Calculated properties

We ran HSE06 on the Ti-Nb-Mo compound TiNb2Mo5 [I4/mmm] and found that its volume is 16 Å³ per atom.

When the Mg-Au-Cu compound Mg3Au2Cu [Cmmm] is calculated with r2SCAN, the energy of formation is -0.4 eV per atom.

We ran HSE06 on Al2Ag2STe2Se [C2] and found that its calculated band gap is 2.1 eV.

We ran r2SCAN on MgRbSbI6 [P312] (external pressure of 4 GPa) and found that its volume is 38 Å³ per atom.